DFT results

2H-MoSe2 (P63/mmc) substitutionally doped with arsenic to 6.7×10²⁰ cm⁻³ (2.08% of the selenium sites), non-SOC calculation, bulk layered phase, ordered array of charge-neutral dopants, undoped lattice constants from r2SCAN+rVV10; HSE06 on r2SCAN+rVV10 geometries (remark: this method missed its lab check; the sampled k-points may miss some valleys); hole effective mass from the plasma frequency: 0.912 mₑ; unscreened plasma energy ħω_p: 1.01 eV
amorphous InGaZnO4, O atom (bonded to 1 In, 1 Ga and 1 Zn; 3.14 Å from the defect) at interstitial H (charge -1; as H on metal; nearest metals In at 1.9 Å, In at 2.0 Å, Zn at 3.3 Å, Zn at 3.3 Å and Ga at 3.3 Å); HSE06 on r2SCAN geometries (remark: such values missed their lab check; a learned potential made the glass; usually not the lowest form at this charge); ¹⁷O quadrupole coupling C_Q (eQV_zz/h): 4.73 MHz
Al3Os2 (I4/mmm), after r2SCAN structural relaxation; PBEsol + Boltzmann transport with a constant relaxation time (remark: the same calculation in r2SCAN missed its lab check on Hall coefficients for a constant mean free path; so anisotropic that a polycrystal's value can lie far from the mean); ordinary low-field Hall coefficient R_H for B ∥ a at 295 K (negative for electrons): 2.68 ×10⁻¹⁰ m³/C; weak-field ordinary Hall constant at 295 K for a c-axis field (positive if hole-like): 4.57 ×10⁻¹⁰ m³/C; direction-averaged initial slope dρ_H/dB of the ordinary Hall resistivity at 295 K (negative if electron-like): 3.31 ×10⁻¹⁰ m³/C
HF-induced splitting of Si(NH2)3-NHSi(CH3)3 (SiCN model cluster) at its Si–N bond under aqueous conditions, 3 additional explicit water molecules, 1 M etchant, associative mechanism; PBE0-D3(BJ)/SMD//B3LYP-D4 (remark: this method missed its lab check; the change with temperature is unreliable; probably overstates the barrier, as another protonated group would leave first; ωB97M-V's Si-N barriers are far below those from measured etch rates); log10 of the Eyring rate constant per bond (s⁻¹) at 80 °C and 1 M etchant: 5.7